Calculated properties

r²SCAN predicts that (111) cleavage with Ir replacing Al atoms at the fracture plane in cubic Al (aluminium) [Fm-3m] (Ir coverage 3.63 atoms nm⁻² or 1 per 4 primitive 1×1 cells, no net cell charge, cleavage through a 2.30 Å interlayer gap) has a traction at a rigid opening displacement of 0.25 Å of 13.6 GPa, a traction at a rigid opening displacement of 0.45 Å of 16.6 GPa, a traction at a rigid opening displacement of 0.49 Å of 16.7 GPa, a traction at a rigid opening displacement of 0.65 Å of 15.8 GPa, a traction at a rigid opening displacement of 0.9 Å of 12.4 GPa and a traction at a rigid opening displacement of 1.4 Å of 6.66 GPa.